Within G0W0 with spin-orbit coupling, orthorhombic BiMg₂InN₄ (space group Pmn2₁) is found to have a theoretical Eg of 1.4 eV. When NdMo6S8 (R-3) is measured, the band gap is 0 eV (Chevrel phase, a metal, no gap). Chevrel-phase NdMo₆S₈ was studied in r²SCAN+rVV10 (remark: 4f levels left out), where its theoretical Eg equals 0.0 eV. Within Boltzmann equation in r²SCAN+rVV10, orthorhombic CuInSeS (space group I2₁2₁2₁) is found to have a relative coherence contribution to the lattice thermal conductivity at room temperature (dispersion-corrected r2SCAN) of 1.55 %, a ratio of largest to smallest principal lattice thermal conductivity at room temperature from the phonon Boltzmann equation at the r²SCAN level of 1.09, a smallest eigenvalue of the κL tensor at room temperature (r2SCAN-BTE) of 6.46 W/mK, a mean fractional phonon linewidth ⟨Γ/ω⟩ at room temperature from vdW-corrected r²SCAN of 2.9 % and a κl,avg (300 K, phonon BTE, r2SCAN) of 6.78 W/mK. cubic Ho₆ErS₈ (space group Fm-3m) (gap: HSE06, wavelength: 365, period: 100, width: 30, height: 150) was studied in Meep, on PBEsol, where its WGP extinction ratio at 365 nm equals 8.9 dB and its wire-grid transmittance T at λ = 365 nm equals 77 %. LaGeBO₅ stillwellite (space group P3₁) was studied in HSE06, where its HSE06 BTE lattice thermal conductivity κL in the best-conducting direction at room temperature equals 4.90 W/mK. The (0001) surface of Ga2Se3 (space group R-3m) was studied in r²SCAN+rVV10, where its workfunction equals 6.1 eV. monoclinic MgTi₂O₂(PO₄)₂ (space group P2₁/c) was studied in r²SCAN+U, where its r2SCAN+U BTE 4ph share of heat-carrying phonon scattering at room temperature equals 8.8 %. tetragonal Cd₃SiO₅ (space group P4/nmm) was studied in r2SCAN, where its formation energy per atom equals -1.9 eV per atom. Within HSE06, cubic spinel ZnIn₂O₄ is found to have a magnetic moment per atom of 0.0 μB per atom. Within HSE06, with r²SCAN's spin-orbit correction, orthorhombic Ba₅Sb₄ (space group Cmce) is found to have a theoretical energy gap of the photodiode's absorbing layer of 0.70 eV. orthorhombic Ba₃(CO₃)Cl₄ (space group Pnma) was studied in Boltzmann equation in r²SCAN, where its fraction of the phonon thermal conductivity carried by interband tunneling at room temperature (r2SCAN BTE) equals 38.01 %, its ratio of largest to smallest principal lattice thermal conductivity at room temperature from the phonon Boltzmann equation at the r²SCAN level equals 1.63, its smallest eigenvalue of the κL tensor at room temperature (r2SCAN-BTE) equals 0.49 W/mK, its mean relative phonon linewidth at room temperature (BTE, r2SCAN) equals 4.96 % and its κl,avg (300 K, phonon BTE, r2SCAN) equals 0.66 W/mK. monoclinic CaV₂O₆ (space group C2/m) was studied in HSE06, on the structure from r²SCANh, of the electrons alone, at long wavelengths, where its n (HSE06) equals 1.864 and its birefringence Δn calculated with HSE06 equals 0.172.